Calculated properties

transition-state theory on r2SCAN+rVV10 predicts that the reaction O-H* + HfCl4 → O-HfCl3* + HCl at a full inhibitor layer of methanesulfonic acid (bound by MeSO3H + OH* → CH3SO3* + H2O; 3.4 per nm²) on a-SiO$_2$ with a surface OH coverage of 4.1 per nm² (1.45 nm² cell, gas at 10 Pa) (remark: not checked against measurements; one patch of a glass that a learned potential made; the slab has a lower form; with estimated vibrations) has a lg(r$_{net}$ / s⁻¹) per site, competing pathways excluded, T = 150 °C of -6.3, a lg(r$_{net}$ / s⁻¹) per site, competing pathways excluded, T = 250 °C of -4.6 and a lg(r$_{net}$ / s⁻¹) per site, competing pathways excluded, T = 350 °C of -4.0.